First-principles data

crystal; space group; functional; result
RbCdYF6; P312; r2SCAN; mean atomic volume 20.0 Å^3/atom
Sn2HfGeP4; Cm; HSE06; calculated E_g 0.96 eV